DFT results

| Compound | Space group | Functional | Remark | ΔEf [eV per atom] | measured |
|---|---|---|---|---|---|
| In2Ga2SSe3 | R3m | revPBE+D3(BJ) | doubtful: it includes the strain energy of another functional's geometry | -0.54 | - |
| LiIn3As2Se2 | P-4m2 | r2SCAN meta-GGA | - | -0.72 | - |
| CrNiO3 | R-3 | PBE+U | - | -1.68 | - |
| HfPtS4 | C2/m | PBE+D3(BJ) | - | -0.98 | - |
| Mo3ReS5Se3 | P3m1 | PET-OMat-S (machine-learned potential) | doubtful: it includes the strain energy of another functional's geometry | -0.63 | - |
| NbTiMo2 | Fm-3m | PET-MAD-S 1.6 (machine-learned potential) | - | -0.09 | - |
| HfWSi4 | F222 | GGA-PBEsol | - | -0.46 | - |
| Ga3Al2Sb4As | R3m | GGA-PBE | - | -0.19 | - |
| full-Heusler NbFe2Al | Fm-3m | r2SCAN meta-GGA | - | -0.21 | - |
| AgCuHgI4 | P222 | PET-MAD-S 1.6 (machine-learned potential) | - | -0.44 | - |
| YV8Ni4 | I4/mmm | GGA-PBE | - | -0.07 | - |
| PbSnSb2 | P-6m2 | rSCAN | doubtful: it includes the strain energy of another functional's geometry | 0.11 | - |
| ScIn4AlN6 | Cm | GGA-PBEsol | doubtful: it includes the strain energy of another functional's geometry | -0.49 | - |
| cubic zirconia | Fm-3m | r2SCAN meta-GGA | doubtful: it includes the strain energy of another functional's geometry | -3.74 | ZrO2 (monoclinic, P21/c): formation enthalpy = -261.5 kcal/mol (298 K) |
| Sn2SSe3 | P-6m2 | r2SCAN+D3(BJ) | - | -0.17 | - |
| Au3CuSn4 | P-3m1 | MACE-MPA-0 (machine-learned potential) | - | -0.15 | - |
| Ti3GeO8 | P2/m | MACE-MPA-0 (machine-learned potential) | - | -2.83 | - |
| NaLiC2 | C2/c | GGA-PBE | - | 0.07 | - |
| CuZnO2 | P-4m2 | GGA-PBE | - | -0.88 | - |
| RbNiF4 | Pmmn | PBE+U | - | -2.35 | - |
| Sr6PbSnO2 | P4/mmm | GGA-PBE | doubtful: it includes the strain energy of another functional's geometry | -1.44 | - |
| Hf2Ta3C5 | R-3m | revTPSS | doubtful: it includes the strain energy of another functional's geometry | -0.91 | - |
| Sn4S5Se3 | P3m1 | PBE+D3(BJ) | - | -0.48 | - |
| TlI-type tin monosulfide | - | rev-vdW-DF2 | - | -0.59 | SnS (herzenbergite, Pnma): formation enthalpy = -24 kcal/mol |
| In4GaP2As3 | R3m | GGA-PBE | - | -0.25 | - |
| VSi3C4 | P3m1 | PET-OMat-S (machine-learned potential) | - | -0.09 | - |
| Sn2Si3C5 | R3m | GGA-PBE | - | 0.41 | - |
| Ir4GeSi | R-3m | GGA-PBE | doubtful: it includes the strain energy of another functional's geometry | -0.20 | - |
| Zr3Ag3Hg2 | Pmm2 | DFT-LDA | doubtful: it includes the strain energy of another functional's geometry | -0.21 | - |
| Mg2Cd2S3Se | Cmmm | PBEsol+D3(BJ) | - | -1.15 | - |
| TaHfC2 | P-3m1 | GGA-PBE | - | -0.40 | - |
| TaPt2S4Se2 | P-3m1 | SCAN | doubtful: it includes the strain energy of another functional's geometry | -0.67 | - |